First-principles data

1. La<sub>2</sub>SnSe in Cmcm: r2SCAN+rVV10 atomic volume 30 Å^3/atom
2. La3FeAl3Si2 in P-62m: r2SCAN meta-GGA atomic volume 22 Å^3/atom